Calculated properties

transition-state theory on rev-vdW-DF2//r2SCAN+rVV10 run on model SiOCH: methylated a-SiO₂, 2.8 Si-CH₃ nm⁻², 1.4 OH nm⁻², C6H6 adsorbed, 1.45 nm² supercell, gas pressure 10 Pa (remark: not checked against measurements; one patch of a glass that a learned potential made; the slab may have a lower form) finished: log10 of the equilibrium fractional coverage by the intact molecule, ignoring reactions (250 °C) = -6.6
transition-state theory on rev-vdW-DF2//r2SCAN+rVV10 run on clean (0001) surface of ruthenium, bis(ethylcyclopentadienyl)ruthenium adsorbed on a full inhibitor layer of 1,3-dimethylimidazol-2-ylidene (bound by IMe → C5H7N2* + ½ H2; 3.8 per nm²), less one molecule per cell,, 1.57 nm² supercell, gas pressure 10 Pa (remark: not checked against measurements; with estimated vibrations) finished: log10 of the equilibrium fractional coverage by the intact molecule, ignoring reactions (250 °C) = -7.0
transition-state theory on r2SCAN+rVV10 run on a-Si₃N₄ surface bearing 4.3 NH₂ groups and 4.3 NH groups per nm², (ethylcyclopentadienyl)(pyrrolyl)ruthenium adsorbed, 1.16 nm² supercell, gas pressure 10 Pa (remark: not checked against measurements; one patch of a glass that a learned potential made; the slab has a lower form) finished: log10 of the equilibrium fractional coverage by the intact molecule, ignoring reactions (250 °C) = -5.8
transition-state theory on optB88-vdW//r2SCAN+rVV10 run on clean (110) surface of tungsten, (cyclopentadienyl)tris(dimethylamido)hafnium adsorbed on a full inhibitor layer of hexafluoroacetylacetone (enol) (bound by Hhfac → C5HO2F6* + ½ H2; 2.0 per nm²), 1.48 nm² supercell, gas pressure 10 Pa (remark: not checked against measurements; with estimated vibrations) finished: log10 of the equilibrium fractional coverage by the intact molecule, ignoring reactions (250 °C) = -4.8